First-principles data

We ran r2SCAN on the Si vacancy on Pd/Si-terminated Fe2P-type Pd2Si(11-21) (top atoms shifted to the lowest form found in the cut's own cell) (remark: not checked against measurements; may depend on the cell's size; may not be converged with the cell's size; the crystal distorts easily, so it may depend on the cell) and found that its imaginary frequency of the transition state across [11-2] (absolute value) is 0.2 THz.